Calculated properties

NaLaP4O12 (P21/c); DFT-r2SCAN; bulk-to-shear modulus ratio: 1.50; speed of longitudinal sound waves: 5.18 km s⁻¹; transverse speed of sound: 3.08 km s⁻¹; Debye velocity: 3.41 km s⁻¹; Debye temperature θD: 427 K; κL,min: 1.1 W/(m K)
Ag2Zn2F7 (P-1); DFT-r2SCAN; bulk-to-shear modulus ratio: 1.44; speed of longitudinal sound waves: 3.01 km s⁻¹; transverse speed of sound: 1.81 km s⁻¹; Debye velocity: 2.00 km s⁻¹; Debye temperature θD: 246 K; κL,min: 0.63 W/(m K)